Computed values

CsCuO2 (Cmcm), Zn substituting for Cu, 25% Zn; r²SCAN+D3(BJ); M_tot per cell 1 μ_B; maximum site-projected spin moment 0.162 μ_B
ordered Hg₀.₆Zn₀.₄Se₀.₂Te₀.₈ (Cm, #8), neutral Se-on-Hg antisite (site 2 of 3), 30-atom simulation cell, with respect to the elemental phases; DFT-PBE (remark: doubtful: it includes the strain energy of another functional's geometry); energy of formation 1.27 eV
Ni₈Ag₂Cu₂Sn₃Sb (I4/mmm, #139); DFT (LDA); electronic density of states near the Fermi level (within about 0.4 eV) 0.536 states/eV per atom; energy of mixing ΔE_mix (reference states: Ni₄AgCuSn₂ and Ni₄AgCuSb₂, both in space group P4/mmm) -8.437 meV atom⁻¹
TaN (P63/mmc), (10-10) surface, 10.0 Å film; vdW-DF-C09 (remark: doubtful: it includes the strain energy of another functional's geometry); surface energy per unit area 2.84 J/m^2
AgBiPI (R3m); MACE-MPA-0 (machine-learned potential); bulk modulus B 21 GPa
TaInSe2 (P-6m2), (11-20) surface, 8.5 Å film; DFT-PBEsol; surface energy per unit area 1.01 J/m^2
CuGaS2 (P3m1), (11-20) surface, 5.7 Å film; DFT-PBE; valence band maximum below the vacuum level 5.23 eV
AgCuIn4 (Cmme), (110) surface, 9.4 Å film; PET-OMat-S (machine-learned potential); surface energy per unit area 0.44 J/m^2
intermetallic Ni₂Al₅ (100) surface (C2/m, #12), film thickness 8.9 Å; DFT-r2SCAN; electronic density of states near the Fermi level (within about 0.2 eV) 0.332 states/eV per atom
ordered ScTa₀.₅Nb₀.₅O₄ (P2, #3); DFT-PBE; mean bond length at the Ta site for 6-fold coordination 2.017 Å; mean bond length at the Nb site for 6-fold coordination 2.021 Å
Nb₂CN (Pnnm, #58); DFT-PBEsol; theoretical Eg 0.00 eV
zirconium tantalum carbide (ZrTa₂C₃) (P3̄m1, #164), (101̄0) facet, film thickness 5.5 Å; DFT-PBE; electronic density of states near the Fermi level (within about 0.2 eV) 0.526 states/eV per atom
barium silicide (Ba₅Si₃) (P4/ncc, #130), neutral missing Si atom (next to 1 Si), 32 atoms/cell; DFT-PBEsol; electronic density of states near the Fermi level (within about 0.4 eV) 0.671 states/eV per atom
Nb3S2O2 (Pm); DFT-PBE; unit-cell edge length a 8.974 Å; unit cell dimension b 3.164 Å; c-axis lattice parameter 9.113 Å; D_calc 5.259 g/cc; mean NN distance 2.241 Å; conventional unit cell angle β 113.8 deg
L11 PtPd (112̄0) surface (R3̄m, #166), film thickness 6.9 Å; DFT-PBE (remark: doubtful: it includes the strain energy of another functional's geometry); surface energy per unit area 1.74 J/m^2
intermetallic TiCoNi₂Al₂ (010) surface (Amm2, #38), film thickness 8.3 Å; DFT-PBEsol; mean NN distance 2.419 Å; slab thickness d between the centres of the outermost atoms 6.387 Å; shortest interatomic distance d_min 2.356 Å
Cs₃BrI₂ (100) surface (Cmmm, #65), film thickness 15.7 Å; PBE+D3(BJ); valence band maximum below the vacuum level 4.55 eV
calcium lead molybdenum oxide (CaPbMo₂O₈) (I4̄, #82), vanadium substituting for Mo (site 1 of 2), on 1 of 4 sublattice sites; r²SCAN+rVV10; substitution energy 0.47 eV
NbS2 (I41/amd), (001) surface, 7.2 Å film; DFT-PBEsol; surface energy per unit area 0.57 J/m^2
GeSb₂STe₃, neutral missing Sb atom (site 1 of 2) in a sheet, 28-atom simulation cell, with respect to the elemental phases; revTPSS (remark: doubtful: it includes the strain energy of another functional's geometry); energy of formation 0.86 eV
intermetallic NiHgAl₄ (112̄0) surface (R3̄m, #166), film thickness 4.1 Å; DFT (LDA); electronic density of states near the Fermi level (within about 0.2 eV) 0.500 states/eV per atom
indium gallium arsenide (In₅GaAs₆) (Cm, #8); DFT-PBE (remark: doubtful); Voigt–Reuss–Hill shear modulus 22.98 GPa; Young's modulus (Voigt–Reuss–Hill average) 59.80 GPa; Poisson's ratio νH in the Hill approximation 0.301; empirical-model Hv 3.470 GPa; longitudinal wave speed cL in a polycrystal 3.904 km s⁻¹; polycrystalline shear wave velocity 2.083 km s⁻¹
palladium gallium antimonide (Pd₂GaSb) (Pmn2₁, #31), (100) facet, film thickness 7.4 Å; DFT-PBEsol; electronic density of states near the Fermi level (within about 0.2 eV) 0.444 states/eV per atom
ordered Au₂As₀.₅P₂.₅ (Cm, #8); PET-OMat-S (machine-learned potential); Voigt–Reuss–Hill shear modulus 28.90 GPa; Young's modulus (Voigt–Reuss–Hill average) 77.38 GPa; maximum phonon frequency at Γ (simulation cell) 447.0 cm^-1; energy of mixing ΔE_mix (reference states: Au₂P₃ and Au₂As₃, both in space group C2/m) -9.907 meV atom⁻¹; Poisson's ratio νH in the Hill approximation 0.339; longitudinal wave speed cL in a polycrystal 3.736 km s⁻¹